## Pb4Te3Se [Pm-3m]
revPBE results
remark: doubtful: it includes the strain energy of another functional's geometry
E_mix (ref. PbSe and PbTe, both Fm3̄m): 23.22 meV/atom

## ordered PbTe₀.₂₅Se₀.₇₅ [Pm3̄m]
PBEsol0 results
remark: doubtful: it includes the strain energy of another functional's geometry
E_mix (ref. PbSe and PbTe, both Fm3̄m): 33.33 meV/atom

## ordered PbTe₀.₅Se₀.₅ [P4/mmm]
DFT (PBEsol) results
remark: doubtful: the cell and its end members may not have kept one structure
E_mix (ref. PbSe and PbTe, both Fm3̄m): 32.80 meV/atom